Crystal & Symmetry & Functional & Result \\
\hline
monoclinic BeCd$_2$Se$_3$ & Cc & PBEsol & hole mass (harmonic mean over directions) 0.325 m_e; shear modulus (Hill average) 23.32 GPa; Young's modulus (Hill average) 61.82 GPa; Poisson's ratio (Hill average) 0.325; longitudinal speed of sound in a polycrystal 4.044 km/s \\
triclinic Na$_2$TlBiI$_3$Br$_3$ & P1 & vdW-DF-C09 & hole mass (harmonic mean over directions) 1.074 m_e \\
tetragonal Ba$_2$Ca$_4$P$_2$SbAs & I4mm & PBEsol & hole mass (harmonic mean over directions) 1.663 m_e; highest zone-centre vibration of the computed cell 323.1 cm⁻¹; energy of mixing from BaCa2PSb and BaCa2PAs in the P4mm structure 1.891 meV/atom \\
monoclinic Sr$_4$P$_2$ClBr & P2/m & r²SCAN+D3(BJ)-ATM & hole mass (harmonic mean over directions) 0.956 m_e \\